DFT results

According to r²SCAN+rVV10, a random alloy of SnxSr1−xTe (x = 0.743) (No. 225) has a heat of formation of -0.70 eV/atom.

According to r2SCAN, Nb2VO6 (No. 136) has a heat of formation of -2.82 eV/atom.

According to r2SCAN, a random alloy of Ba0.246Sr0.754O (Fm-3m) has a heat of formation of -2.90 eV/atom.

At the r2SCAN level, 9R-BaRuO3 (R-3m) shows a heat of formation of -2.04 eV/atom.

According to r2SCAN, a random alloy of Y1.5La1.5Ru (Pnma) (remark: The cell didn't keep the structure that is given, since the atoms of one kind of site moved 0.26 Å together, so its values are those of a distorted form) has a heat of formation of -0.26 eV/atom.

When V3O5 (P2/c) is measured, the formation enthalpy is -1933 kJ/mol (298 K). At the r²SCAN+U level, low-temperature V3O5 shows a heat of formation of -2.52 eV/atom.

At the r2SCAN level, a random alloy of Ni1.5Co1.5B (No. 62) shows a heat of formation of -0.15 eV/atom.

At the r²SCAN+rVV10 level, ordered Ba0.5Sr0.5Cu (No. 186) shows a heat of formation of -0.03 eV/atom.

At the r2SCAN level, a random alloy of Ba5Nb2Ta2O15 (No. 164) shows a heat of formation of -3.26 eV/atom.

At the r2SCAN level, a random alloy of GaN1−xPx (x = 0.077) (No. 216) shows a heat of formation of -0.57 eV/atom.

According to r²SCAN+U, a random alloy of Ni2.667Zn0.333V2O8 (No. 64) has a heat of formation of -1.92 eV/atom.

According to r²SCAN+rVV10, ordered Ba0.25Ca0.75I2 (No. 166) has a heat of formation of -1.87 eV/atom.

According to r2SCAN, a random alloy of ScxY1−xVO4 (x = 0.625) (No. 141) has a heat of formation of -3.19 eV/atom.

At the r²SCAN+rVV10 level, AuAlTe2 (No. 49) shows a heat of formation of -0.32 eV/atom.

At the r²SCAN+U level, fresnoite-type Ba2VSi2O8 shows a heat of formation of -3.17 eV/atom.

At the r2SCAN level, Ta2GaC (No. 160) shows a heat of formation of -0.58 eV/atom.

According to r2SCAN, ordered GeTe0.2Se0.8 (No. 12) has a heat of formation of -0.10 eV/atom.

At the r²SCAN+rVV10 level, a random alloy of AlSb1−xAsx (x = 0.891) (No. 216) shows a heat of formation of -0.56 eV/atom.

At the r2SCAN level, a random alloy of (LaxGd1−x)2O3 (x = 0.75) (No. 164) shows a heat of formation of -3.67 eV/atom.

According to r2SCAN, a random alloy of FePt1−xPdx (x = 0.75) (No. 123) has a heat of formation of -0.18 eV/atom.

According to r2SCAN, a random alloy of (ScxIn1−x)2Ge2O7 (x = 0.9) (No. 12) has a heat of formation of -2.67 eV/atom.

At the r2SCAN level, a random alloy of (NbxFe1−x)2O5 (x = 0.875) (No. 15) shows a heat of formation of -2.63 eV/atom.

According to r²SCAN+U, a random alloy of Gd0.25Ca0.75TiO3 (Pnma) has a heat of formation of -3.48 eV/atom.

According to r²SCAN+rVV10, Ca3Ni (Cmcm) has a heat of formation of 0.01 eV/atom.